DFT results

We ran SOGGA on CuNi₈ (space group I4/mmm) and found that its magnetic moment is 0.52 μB/atom.
We ran PET-OMat-S (machine-learned potential) on Ru₄Co₂Ge₂Si (space group Amm2) and found that its volume is 13.3 Å³/atom.